Simulation summary

Formula, Space group, Case, Method, Remark, Highest Γ-point phonon frequency [1/cm]
AlYO3, P21/m, -, B3LYP, without LO-TO splitting, 818
LaScCu2Ga2, "P-3m1, trigonal", at 3 GPa, DFT (r2SCAN), without LO-TO splitting, 246